Compound & Case & Method & Remark & ΔE_seg for the preferred segregation site, vs an interstitial site in bulk CuAl2 (<0 = bound) [eV] \\
\hline
O interstitial at the coincidence-site interface between θ-CuAl2(001) (Al-terminated) and WC-type TaN(0001) (Ta-terminated) & areal solute density 1/1.08 nm⁻², commensurate 3:15 surface cells, θ = 15°, ε(TaN) = 0.1%, -3.7% & GGA-PBEsol & not checked against measurements; an idealized interface, with no sites tried inside the TaN & -0.70 \\